Compound  Symmetry  Method  Remark  Highest Γ-point phonon frequency [cm^-1]
Ga3NPAs  Imm2  PET-OMAD-S (machine-learned potential)  without LO-TO splitting  453